DFT results

When the La2O (110) surface (space group P4/mmm, no. 123) (12.8 Å slab) is calculated with BLYP, the density of states N(E) averaged over approximately E_F ± 0.2 eV is 0.957 states/eV per atom. When the Au3Cu7 (100) surface (space group C2/m, no. 12) (19.9 Å slab) is calculated with HSE06, the density of states N(E) averaged over approximately E_F ± 0.2 eV is 0.199 states/eV per atom. We ran r2SCAN on the AgPdSn4 (101) surface (space group P4/mmm, no. 123) (3.8 Å slab) (remark: doubtful) and found that its density of states N(E) averaged over approximately E_F ± 0.2 eV is 0.504 states/eV per atom. We ran PBEsol on Ti3Ru (space group Immm) and found that its density of states N(E) averaged over approximately E_F ± 0.2 eV is 1.095 states/eV per atom and its Fermi-surface average of v_F is 2.766 10⁵ m/s.